Q: What does HSE06 on r²SCAN geometries give for an O atom (bonded to 1 In, 1 Ga and 2 Zn; to 1 In, 1 Ga and 1 Zn without the defect; 3.06 Å from the defect) at interstitial H (charge -1; as a hydroxyl; nearest metals Zn at 2.4 Å, Ga at 2.5 Å, Ga at 2.7 Å, Zn at 2.9 Å and Zn at 2.9 Å) in amorphous InGaZnO4 (remark: such values missed their lab check; a learned potential made the glass; it may ionize in a larger cell; metals trap two of the electrons, and in HSE06 such forms are almost never as stable as charge +1)?
A: The quadrupole coupling C_Q of ¹⁷O is -3.53 MHz.

Task: estimate the ωB97M-V/SMD//B3LYP-D4 with no outer waters result for aqueous [Fe(C2H4NO2)(H2O)4]⁺ (octahedral, quintet, ligand bound by 1 amine N and 1 carboxyl O; ligand, in any protonation state: glycinate).
Answer: HOMO energy -8.550 eV, LUMO energy (may be a diffuse state) 0.449 eV, continuum solvation energy -471.1 kJ/mol and dipole moment (about the center of mass) 23.27 D

Q: What does HSE06 give for a Si atom (bonded to 1 O at 1.61 Å, 1 Cl at 2.26 Å and 2 Si at 2.39 to 2.40 Å; bonded to the added Cl; 1.5 Å into the Si from the interface) at a regular Si-Si bond with added Cl (charge +1; 1.5 Å into the Si from the interface) in a stack of SiO₂/Si(001) (model 2) (remark: one small model of the interface; the named bond stays whole, and another breaks)?
A: The intrinsic-atomic-orbital (IAO) charge of Si (ground state) is 0.74 e.

Q: What does optB88-vdW//r²SCAN+rVV10 give for the reaction OH* + pyrrole → NC4H4* + H2O on amorphous Al₂O₃ with 7.2 OH/nm² (1.11 nm² cell) (remark: r2SCAN+rVV10 missed its lab check on barriers; includes a surface proton's move; one patch of a glass that a learned potential made; other bonds change too; the slab has a lower form)?
A: The activation barrier (from the adsorbed state) is 1.11 eV.

Task: estimate the PBEsol on r²SCAN geometries result for Ag on Nb's site in Nb2N in P-31m (rich limits set by the pure elements or spontaneous vacancies, ignoring other compounds) (remark: not checked against measurements).
Answer: solution energy (Nb-rich, Ag from bulk Ag) 3.32 eV and solution energy (N-rich, Ag from bulk Ag) 1.71 eV

Task: estimate the BEEF-vdW on rev-vdW-DF2 geometries result for an ordered monolayer of the phosphonic acid C18H39O3P (R-PO(OH)2 → RPO3H* + ½ H2, R = octadecyl) on bare Ag(111) (4.63 molecules per nm², 1 per cell) (remark: not checked against measurements).
Answer: reaction energy per molecule (from the uncoated surface and the gas, negative if favourable) -1.66 eV and work function of the uncoated surface 4.64 eV

Q: What does LDA give for tetragonal P42/nmc HfO₂ with Mg substituting 6.25% of the cation sites and charge-compensating vacancies on 3.12% of the O sites (clamped to the polar phase's (111) plane at 0% biaxial strain, in its own lowest orientation, one quasi-random Hf30Mg2O62 cell) (remark: not checked against measurements; the tetragonal cell is distorted, and is tetragonal only on average)?
A: The mean optical permittivity is 5.03.

Q: What does PBEsol ΔSCF on r²SCAN+rVV10 geometries give for a C atom (in C2H6Al; bonded to 3 H and Al, and to Al of the surface) of reacted AlMe3 (split into C2H6Al (on Al and N) and CH3 (on Al)) on bare AlN(10-10) surface (coverage 1.08 per nm²) (remark: not checked against measurements; other products may be lower)?
A: The core-level C 1s binding-energy shift (relative to C bonded to 3 H and Al in gaseous AlMe3) is -0.49 eV.

Task: estimate the ωB97X-D3(BJ) result for gaseous Ni(EtCp)2⁺ (doublet, cation of: bis(ethylcyclopentadienyl)nickel).
Answer: zero-point energy 7.725 eV

Task: estimate the rev-vdW-DF2 result for the band of the N-H stretch of hydrogen-bonded NH2 bonded to two Si (the higher in wavenumber of 2 such; one mode per cell) at the reacting site before the step N-MoF5* + NH3 → N-MoF4(NH2)* + HF (earlier: MoF6 binds at N-H and loses F as HF; one surface proton had also moved) on β-Si₃N₄(0001) with surface densities of 6.0 nm⁻² for NH₂ and 6.0 nm⁻² for NH (1.5 nm² cell) (remark: such values missed their lab check in r2SCAN+rVV10).
Answer: harmonic wavenumber 2880 cm-1

Q: What does HSE06 ΔSCF give for a Si atom (bonded to 4 O at 1.61 to 1.66 Å; 1.6 Å into the amorphous SiO2 from the interface) in a stack of nitrided SiO2 on 4H-SiC(11-20) (remark: atoms' shifts narrowly missed their lab check; one small model of the interface; the frozen core made Si's shifts 12% too large in test molecules; includes this model's interface dipole)?
A: The core-level Si 2p binding-energy shift (relative to the mean line inside the 4H-SiC) is 2.72 eV.

Q: What does ωB97M-V/SMD//B3LYP-D4 give for the aqueous cleavage of the Si-N bond of Si(NHSiH3)2F-NHSiH3 (a cluster model of silicon nitride) by water (helped by NH3) (3 further explicit waters, etchant at 1 mol/L, associative path) (remark: this method missed its lab check)?
A: The electronic energy of the reactant complex relative to the separated reactants is -32.7 kJ/mol, the electronic energy of the first transition state relative to the separated reactants (Si-O forms and H transfer) is -10.8 kJ/mol, the electronic energy of the first intermediate relative to the separated reactants (adduct) is -67.1 kJ/mol, the electronic energy of the second transition state relative to the separated reactants (H transfer) is -32.3 kJ/mol, the electronic energy of the second intermediate relative to the separated reactants (adduct) is -56.4 kJ/mol and the electronic energy of the third transition state relative to the separated reactants (Si-N breaks) is -43.8 kJ/mol.